Computed values

Calculations on CaF₂Na₂O (P4/mmm, No. 123) (uniaxial [001] strain of +1%) with GW (G₀W₀@PBE) yield a calculated minimum vertical band gap of 4.517 eV.

With GW (G₀W₀@PBE), we obtain for HfPtS₄ (P2/m, No. 10) (uniaxial ε_[001] = +1.6%, ε_⊥ = 0) (remark: doubtful: the step to a band edge, which was taken from another method's bands, may not hold here) a calculated minimum vertical band gap of 1.541 eV.